crystal, symmetry, system, method, remark, result
rhombohedral indium gallium zinc oxide (ZnInGaO4), "R3m, no. 160", "substitutional Ir impurity at the In site, ordered structural model, uncharged defect, orientation-averaged", PBEsol (partly with r²SCAN force constants) + T-matrix and Boltzmann transport, "the same calculation in r2SCAN missed its lab check; the real, disordered material conducts heat much less well", "threshold defect concentration (10% decrease in lattice thermal conductivity κ_lat, 300 K) 2e+20 cm^-3"
cubic indium oxide, -, "substitutional As impurity at the O site, q = +3, off-site relaxation to a geometry resembling As_i + neighboring vacancy, w/o free-carrier scattering", HSE06 (partly with r²SCAN force constants) + T-matrix and Boltzmann transport, the same calculation in r2SCAN missed its lab check on dopants that give free carriers; the defect's scattering is probably a little low, "threshold defect concentration (10% decrease in lattice thermal conductivity κ_lat, 300 K) 7.8e+18 cm^-3; threshold defect concentration (50% decrease in lattice thermal conductivity κ_lat, 300 K) 1.5e+20 cm^-3"
cubic boron phosphide, -, "substitutional Cr impurity at the B site, q = -1, no scattering by free electrons or holes", PBEsol (partly with r²SCAN force constants) + T-matrix and Boltzmann transport, "the same calculation in r2SCAN missed its lab check on dopants that give free carriers; from a small supercell, whose images affect the defect strongly", "threshold defect concentration (10% decrease in lattice thermal conductivity κ_lat, 300 K) 1.4e+18 cm^-3; threshold defect concentration (50% decrease in lattice thermal conductivity κ_lat, 300 K) 3.2e+19 cm^-3"
zinc-blende Ge0.5Si0.5, -, "C at an interstitial site, ordered structure, charge state +1, 1 unpaired electron, free-carrier scattering neglected", r²SCAN + T-matrix and Boltzmann transport, "this method missed its lab check on dopants that give free carriers; leaves out scattering by the defect's spin or reorientation; the real, disordered material conducts heat much less well", "threshold defect concentration (10% decrease in lattice thermal conductivity κ_lat, 300 K) 2.1e+18 cm^-3; threshold defect concentration (50% decrease in lattice thermal conductivity κ_lat, 300 K) 4e+19 cm^-3"
wurtzite zinc oxide, "P6_3mc, no. 186", "Ni at an interstitial site, charge state +2, 2 unpaired electrons, free-carrier scattering neglected, directionally averaged", r²SCAN + T-matrix and Boltzmann transport, this method missed its lab check on dopants that give free carriers; the defect's scattering is probably a little low; leaves out scattering by the defect's spin or reorientation, "threshold defect concentration (10% decrease in lattice thermal conductivity κ_lat, 300 K) 1.2e+19 cm^-3; threshold defect concentration (50% decrease in lattice thermal conductivity κ_lat, 300 K) 1.7e+20 cm^-3"
α-alumina, "R-3c, no. 167", "Co at an interstitial site, charge state +1, 2 unpaired electrons, free-carrier scattering neglected, directionally averaged", PBEsol (partly with r²SCAN force constants) + T-matrix and Boltzmann transport, the same calculation in r2SCAN missed its lab check on dopants that give free carriers; the defect's scattering is probably a little low; leaves out scattering by the defect's spin or reorientation, "threshold defect concentration (10% decrease in lattice thermal conductivity κ_lat, 300 K) 3.1e+19 cm^-3; threshold defect concentration (50% decrease in lattice thermal conductivity κ_lat, 300 K) 5.2e+20 cm^-3"
2H-aluminum nitride, -, "substitutional Fe impurity at the Al site, charge state +2, 3 unpaired electrons, free-carrier scattering neglected, directionally averaged", r²SCAN + T-matrix and Boltzmann transport, "this method missed its lab check on dopants that give free carriers; the defect's scattering is probably a little low; leaves out scattering by the defect's spin or reorientation; rough, as its electronic state depends on the k-points; the force constants are rough", "threshold defect concentration (10% decrease in lattice thermal conductivity κ_lat, 300 K) 3.5e+18 cm^-3; threshold defect concentration (50% decrease in lattice thermal conductivity κ_lat, 300 K) 4.5e+19 cm^-3"
β-silicon nitride, -, "Fe at an interstitial site, charge state 0, 2 unpaired spins, isotropic average", HSE06 (partly with r²SCAN force constants) + T-matrix and Boltzmann transport, the same calculation in r2SCAN missed its lab check; leaves out scattering by the defect's spin or reorientation; may not be converged in the phonon mesh; this method makes the pure crystal's conductivity far too high; a defect's relative effect may be much too large, "threshold defect concentration (10% decrease in lattice thermal conductivity κ_lat, 300 K) 7.2e+18 cm^-3; threshold defect concentration (50% decrease in lattice thermal conductivity κ_lat, 300 K) 1.6e+20 cm^-3"